{"compound": "Cu(100) (clean surface)", "system": "ordered monolayer of the thiol C10H5F17S (R-SH → RS* + ½ H2, R = 1H,1H,2H,2H-perfluorodecyl), 3.16 molecules per nm², 1 per cell", "method": "optB88-vdW on rev-vdW-DF2 geometries", "remark": "not checked against measurements; without the metal adatoms that real thiolates bind", "ΔE_rxn per molecule (vs uncoated surface + gas, negative if favourable) [eV]": -2.54}